DFT results

When dissociative electron attachment to gas-phase PO$_{2}$(OH) yielding PO(OH)⁻ + O is calculated with CCSD(T)//ωB97X-D3(BJ) (remark: not checked against measurements), the thermodynamic energy threshold E$_{thr}$ at 0 K is 4.64 eV.
When NH2 adsorbed on Mo(110) precovered with 8.0 O per nm² (1.12 nm² cell) is calculated with RPBE//rev-vdW-DF2 (remark: the same calculation in rev-vdW-DF2 missed its lab check on clean surfaces), the formation energy ΔE$_{f}$ with respect to gaseous NH$_{3}$ and H$_{2}$ is -0.39 eV and the adsorption energy difference from the bare surface (positive if weaker) is 0.34 eV.